Computed values

| Compound | Space group | System | Functional | Remark | Result |
|---|---|---|---|---|---|
| tantalum mononitride | Fm-3m | hydrogen atoms randomly occupying nitrogen lattice sites, c = 2.9/100 per lattice site, or 6% relative to N sites only | DFT-PBEsol | the perfect host distorts too | d_min(H–H) 3.01 Å; shortest H–N distance 2.96 Å; shortest H–Ta distance 2.00 Å; d_min(N–N) 2.75 Å; shortest N–Ta distance 2.12 Å; d_min(Ta–Ta) 2.77 Å |
| cobalt monosilicide | P2_13 | H atoms randomly occupying interstitial sites, concentration of 3.1 per 100 host sites | DFT-PBEsol | - | d_min(H–H) 2.86 Å; shortest H–Co distance 1.64 Å; shortest H–Si distance 2.04 Å; d_min(Co–Co) 2.68 Å; shortest Co–Si distance 2.27 Å; d_min(Si–Si) 2.60 Å |